DFT results

| Formula | Case | Functional | Remark | Result |
|---|---|---|---|---|
| H-decorated O vacancy near the interface of amorphous SiO2 on amorphous InGaZnO4 (interface model 2) | 0.4 Å into the amorphous SiO2 from interface 1 | HSE06 | one site in one model; one charge is only metastable; includes a wider rearrangement of the stack; this method missed its lab check | E(+1/0) − E_V, with E_V of amorphous InGaZnO4 4.42 eV; E(+1/-1) − E_V, with E_V of amorphous InGaZnO4 3.46 eV |
| S-decorated O vacancy near the interface of amorphous Al2O3 on amorphous InGaZnO4 | 0.4 Å into the amorphous Al2O3 from interface 2 | r2SCAN | one site in one model; one charge is only metastable; the glass itself may hold the carrier; includes a wider rearrangement of the stack; the same calculation in HSE06 missed its lab check | E(+2/0) − E_V, with E_V of amorphous InGaZnO4 1.72 eV |